DFT results

Calculations on KCoMnAs2 [I-4m2] with DFT-PBEsol yield a DOS within ~0.4 eV of EF of 0.536 states/eV per atom, a degree of spin polarisation around EF of -33.03 % and a maximum local spin moment of 2.050 μB.
With MACE-MPA-0 (machine-learned potential), we obtain for the (100) surface of Pt2Si [I4/mmm] (9.8 Å film) (remark: doubtful) a surface formation energy of 1.42 J/m^2.
With PET-MAD-S 1.6 (machine-learned potential), we obtain for the (010) face of TaNbAsP [Imm2] (d_slab = 10.2 Å) a surface formation energy of 2.59 J/m^2.
Calculations on FeSbAs [Pmn2_1] with SevenNet-l3i5 (machine-learned potential) yield a mean atomic volume of 17.7 Å3/atom.
With SevenNet-l3i5 (machine-learned potential), we obtain for a neutral Zn-on-Mg antisite in MgZnO2 [P-4m2] (32-atom cell, from the pure elements) a formation energy of 2.33 eV.
With DFT-PBE, we obtain for the (001) face of Sr2CuO3 [Immm] (d_slab = 12.7 Å) a work function Φ of 2.24 eV.
With DFT-PBEsol, we obtain for a slab model of the (110) surface of Co2Pd (thickness ≈ 7 Å, indexed as {100} in the underlying cubic cell, Ir substituted for the outermost Pd) a work function Φ of 5.13 eV.
Calculations on the (100) face of TiAg [P4/nmm] (d_slab = 7.1 Å) with DFT-PBE yield a DOS within ~0.2 eV of EF of 0.885 states/eV per atom.